OH-terminated m-HfO2(001) (7.6 bridging OH nm⁻²), F atom (bonded to C; F-C 1.34 Å; one of 3 alike) of intact adsorbed hexafluoroacetylacetone (enol), areal coverage of 0.95 per square nanometer
functional: r2SCAN on r2SCAN+rVV10 geometries
remark: at best metastable, as a reacted form is lower
Bader effective charge of fluorine in the ground state: -0.67 e
QTAIM charge of F in the presence of the core hole, including the hole's charge: 0.07 e
Bader electrons gained by the adsorbate upon core-hole creation (overestimates the charge transfer): 0.14
full span of initial-state F 1s XPS shifts within the set of like atoms (highest − lowest): 0.06 eV